First-principles data

1. BN (0001) [P6₃/mmc]/P (010) [Cmce] stack: r2SCAN+rVV10 with HSE06 band edges valence offset (film less substrate) -2.30 eV, conduction offset (film less substrate) 2.82 eV